DFT results

| formula | case | theory | remark | energy change on adsorption of the intact molecule (negative if bound) [eV] |
|---|---|---|---|---|
| wz-CoO(0001) with 5.7 bridging OH nm⁻², as a model of the native oxide on cobalt | bis(ethylcyclopentadienyl)ruthenium adsorbed on a full inhibitor layer of acetic acid (bound by AcOH + OH* → C2H3O2* + H2O; 5.7 per nm²), less one molecule per cell,, lateral cell area: 1.40 nm² | r²SCAN+rVV10 | not checked against measurements | -0.85 |
| a-Si3N4 with 4.3 NH2/nm² and 4.3 NH/nm² | 1-hexene adsorbed, lateral cell area: 1.16 nm² | HSE06-D3(BJ)//r²SCAN+rVV10 | not checked against measurements; one patch of a glass that a learned potential made; the slab has a lower form | -0.79 |
| bare TiN(100) surface | bis(tert-butylimido)bis(dimethylamido)molybdenum adsorbed on a full inhibitor layer of butanal (bound by butanal → C4H7O* + ½ H2; 5.6 per nm²), less one molecule per cell,, lateral cell area: 1.78 nm² | optB88-vdW//r²SCAN+rVV10 | not checked against measurements | -1.08 |
| bare ruthenium(0001) | tricarbonyl(trimethylenemethane)ruthenium adsorbed on a full inhibitor layer of HCOOH (bound by HCOOH → CHO2* + ½ H2; 7.6 per nm²), lateral cell area: 1.57 nm² | rev-vdW-DF2//r²SCAN+rVV10 | not checked against measurements | -0.50 |
| bare C54 TiSi2(001) surface | MoO2Cl2 adsorbed, lateral cell area: 1.57 nm² | r²SCAN+rVV10 | not checked against measurements; the slab has a lower form | -5.51 |
| amorphous Ta2O5 with 4.7 OH/nm² | (cyclopentadienyl)trimethoxohafnium adsorbed, lateral cell area: 1.27 nm² | optB88-vdW//r²SCAN+rVV10 | not checked against measurements; includes a rearrangement of the surface; one patch of a glass that a learned potential made; the slab has a lower form | -2.19 |
| amorphous SiO2 with 4.1 OH per nm² | tetrakis(ethylmethylamido)hafnium adsorbed on a full inhibitor layer of bis(dimethylamino)dimethylsilane (bound by SiMe2(NMe2)2 + H* → SiC4H12N* + C2H7N; 2.1 per nm²), 1.45 nm² cell | optB88-vdW//r²SCAN+rVV10 | not checked against measurements; one patch of a glass that a learned potential made; the slab has a lower form | -1.13 |
| amorphous Al2O3 with 7.2 OH/nm² | MoO2Cl2 adsorbed on a full inhibitor layer of 1,2,4-triazole (bound by triazole + OH* → C2H2N3* + H2O; 2.7 per nm²), lateral cell area: 1.11 nm² | optB88-vdW//r²SCAN+rVV10 | not checked against measurements; one patch of a glass that a learned potential made; the slab has a lower form | -1.37 |
| bare copper(111) | (cyclopentadienyl)tris(dimethylamido)hafnium adsorbed on a full inhibitor layer of pivalic acid (bound by tBuCOOH → C5H9O2* + ½ H2; 3.4 per nm²), less one molecule per cell,, lateral cell area: 1.48 nm² | optB88-vdW//r²SCAN+rVV10 | not checked against measurements; the inhibitors move aside, over an unknown barrier | -1.39 |
| bare W(110) | (cyclopentadienyl)tris(dimethylamido)hafnium adsorbed on a full inhibitor layer of pyrrole (bound by pyrrole → C4H4N* + ½ H2; 4.7 per nm²), 1.48 nm² cell | optB88-vdW//r²SCAN+rVV10 | not checked against measurements | -1.26 |
| Si(110) covered by a monolayer of hydrogen (one atom bound to each uppermost Si) | BCl3 adsorbed, lateral cell area: 1.25 nm² | rev-vdW-DF2//r²SCAN+rVV10 | not checked against measurements | -0.28 |
| amorphous TiO2 with 4.1 OH/nm² | MoO2Cl2 adsorbed on a full inhibitor layer of aniline (bound by aniline + OH* → C6H6N* + H2O; 2.7 per nm²), lateral cell area: 1.46 nm² | optB88-vdW//r²SCAN+rVV10 | not checked against measurements; one patch of a glass that a learned potential made | -1.48 |
| amorphous HfO2 with 6.7 OH/nm² | HfI4 adsorbed on a full inhibitor layer of butylphosphonic acid (bound by BuPO3H2 + OH* → PC4H10O3* + H2O; 3.3 per nm²), lateral cell area: 1.19 nm² | r²SCAN+rVV10 | not checked against measurements; one patch of a glass that a learned potential made | -0.61 |
| Mo native oxide, modeled as a-MoO3 with 4.1 OH/nm² | tris(acetylacetonato)ruthenium adsorbed, lateral cell area: 1.46 nm² | optB88-vdW//r²SCAN+rVV10 | not checked against measurements; an electron probably moves on adsorption; one patch of a glass that a learned potential made; the adsorbed molecule is an ion | -2.00 |
| bare molybdenum(110) | MoOCl4 adsorbed on a full inhibitor layer of butanethiol (bound by BuSH → C4H9S* + ½ H2; 5.9 per nm²), lateral cell area: 1.54 nm² | rev-vdW-DF2//r²SCAN+rVV10 | not checked against measurements; it binds more strongly between the inhibitors; the adsorbed precursor is ionized, so this holds only at about one per cell | -1.63 |